{"compound": "F-43m GaSb containing 2.7×10²⁰ cm⁻³ of Ge_Ga defects (1.56% of Ga sites)", "system": "periodic dopant array, charge state q = 0, cell fixed to the undoped r2SCAN+rVV10 lattice, no SOC", "method": "TASK on r2SCAN geometries", "remark": "not checked against measurements", "Fermi level above the conduction band edge (undoped host with as many electrons in rigid bands) [eV]": 0.431, "density of states at the Fermi level (undoped host with as many electrons in rigid bands) [per eV per cm³]": 2e+21}
{"compound": "reaction SiH3CH3* → CH3* + SiH3* on Si-terminated PtSi(011) (axes b < a < c) precovered with 5.1 F per nm²", "system": "A = 1.58 nm²", "method": "harmonic transition-state theory on optB88-vdW//rev-vdW-DF2", "remark": "the same calculation in rev-vdW-DF2 missed its lab check on clean surfaces' barriers", "log10 of the reaction probability per collision from the gas (300 °C, if the layer doesn't block it)": -18.5}
{"compound": "oxygen vacancy near the Al2SiO5/GaN(0001) interface", "system": "0.8 Å into the amorphous Al2SiO5 from interface 1, the Ga face, (0001), of GaN against Al2SiO5, total charge 0, reaction: the O vacancy + H2 → 2 H on its cations", "method": "r2SCAN+rVV10", "remark": "one path at one site in one model; not checked against measurements", "reverse barrier [eV]": 1.16}
{"compound": "atomic hydrogen on the silicon-terminated (112) face of tetragonal WSi2 precovered with nitrogen at 9.6 atoms/nm²", "system": "A = 1.24 nm²", "method": "r2SCAN+rVV10//rev-vdW-DF2", "remark": "the same calculation in rev-vdW-DF2 missed its lab check on clean surfaces; the surface itself rearranges; the layer has a lower arrangement that the search missed; may include a further rebuilding of the surface", "formation energy (against H2(g)) [eV]": -1.41, "change in adsorption energy from the clean surface (positive if weaker) [eV]": -0.72}
{"compound": "zinc blende SiGe", "space_group": "F-43m, No. 216", "system": "Au-on-Si substitution, an ordered alloy, charge 0, spin 1/2, about Cs symmetry, nucleus: Ge with 3 Si at 2.38 to 2.41 Å and 1 Au at 2.51 Å, with the most spin, mean of 2 alike", "method": "DFT-HSE06", "remark": "not the lowest state that a search found; the ground state is unsure; sensitive to the k-mesh; rough, as it's sensitive to the k-mesh; the isotropic part lacks core polarization", "isotropic ⁷³Ge hyperfine coupling a [MHz]": -39.6, "axial ⁷³Ge hyperfine coupling b (A∥ = a + 2b) [MHz]": -10.7}
{"compound": "ZnO (zinc(II) oxide)", "system": "Cr-on-Zn substitution, q = +2, S = 2/2, without phonon–carrier scattering, n_def = 1×10²⁰ cm⁻³", "method": "HSE06 (partly with r2SCAN force constants) + T-matrix and Boltzmann transport", "remark": "the same calculation in r2SCAN missed its lab check on dopants that give free carriers; leaves out scattering by the defect's spin or reorientation; the longest shear waves are probably too slow", "mean phonon-defect scattering rate from the mass change alone (0.5 THz) [ns⁻¹]": 0.00045, "mean phonon-defect scattering rate from the mass change alone (1 THz) [ns⁻¹]": 0.0068}
{"compound": "Sn–O bond cleavage in SnF3-OSn(OH)3 (a cluster model of SnO2) by F⁻ in aqueous solution", "system": "3 added explicit waters, c(etchant) = 1 mol/L, via initial addition of the new group to the metal", "method": "r2SCAN-D4/SMD//B3LYP-D4", "remark": "this method missed its lab check; rough, as its top isn't a saddle; the metal has fewer neighbors than in many solids, so may react far more easily than its film; the metal may hold too few waters; ωB97M-V's barriers on metals are below measured ones; forms with a further bridge, which can be much lower, were left out", "Gibbs energy barrier at 25 °C (largest rise from the reactants or any minimum reached first) [kJ/mol]": 81.7, "log10 of the Eyring rate per bond in s⁻¹ (25 °C, 1 mol/L of etchant)": -1.5}
{"compound": "bare AlN(10-10) surface", "system": "neutral B atom on Al's site, surface supercell of 1.23 nm²", "method": "ωB97M-V//r2SCAN+rVV10", "remark": "r2SCAN+rVV10 missed its lab check", "segregation energy from the sixth atomic layer to the top atomic layer (negative if favourable) [eV]": -2.25, "segregation energy from the sixth atomic layer to the second atomic layer (negative if favourable) [eV]": -0.49, "segregation energy from the sixth atomic layer to the third atomic layer (negative if favourable) [eV]": -0.11, "segregation energy from the sixth atomic layer to the fourth atomic layer (negative if favourable) [eV]": -0.11}
{"compound": "O-site F in amorphous Ga-Zn mixed oxide ([Ga]:[Zn] = 1:5)", "system": "mean value over the sites", "method": "DFT-HSE06", "remark": "a learned potential made the glass; not checked against measurements; a lower hop is often missed; one hop doesn't show how mobile it is", "lowest single-hop barrier (charge +1, F moves to another place) [eV]": 1.37}
{"compound": "an adlayer of NH3 on Al/Cu-terminated η2-CuAl(001) (axes b < c < a)", "system": "1.23 nm² cell", "method": "rev-vdW-DF2", "work function (6.5 per nm²) [eV]": 2.26, "mean Bader charge per adsorbate (6.5 per nm²) [e]": -0.23}
{"compound": "Sn-O hydrolysis step in acidic wet etching of SnO (modeled by the Sn(OH)-OSnOH cluster) with aqueous H3O⁺", "system": "1 M etchant, +3 explicit H2O, hydrolytic cleavage", "method": "ωB97M-V/SMD//B3LYP-D4", "remark": "this method missed its lab check; rough, as its top isn't a saddle; the metal has fewer neighbors than in many solids, so may react far more easily than its film; the metal may hold too few waters; ωB97M-V's barriers on metals are below measured ones; forms with a further bridge, which can be much lower, were left out", "gas-phase electronic part of the Gibbs energy barrier at 25 °C [kJ/mol]": 63.5, "continuum solvation part of the Gibbs energy barrier at 25 °C [kJ/mol]": -17.9, "zero-point part of the Gibbs energy barrier at 25 °C [kJ/mol]": -6.2, "thermal enthalpy part of the Gibbs energy barrier at 25 °C [kJ/mol]": -0.1, "entropic (-TΔS) part of the Gibbs energy barrier at 25 °C [kJ/mol]": -1.0}
{"compound": "amorphous In-Ga oxide (In:Ga = 1:1)", "system": "O atom (bonded to 3 In; 2.20 Å from the defect) at interstitial H (charge +1; as a hydroxyl; nearest metals In at 2.6 Å, In at 2.6 Å, In at 3.0 Å, In at 3.4 Å and In at 3.4 Å)", "method": "DFT-r2SCAN", "remark": "not checked against measurements; a learned potential made the glass; without the cell's charged background, about 0.2 eV higher per unit of positive charge; with the core hole its sign may differ", "initial-state O 1s binding-energy shift (relative to its element's mean in the defect-free film) [eV]": -0.38, "initial-state O 1s binding-energy shift (relative to the same atom without the defect) [eV]": 0.11}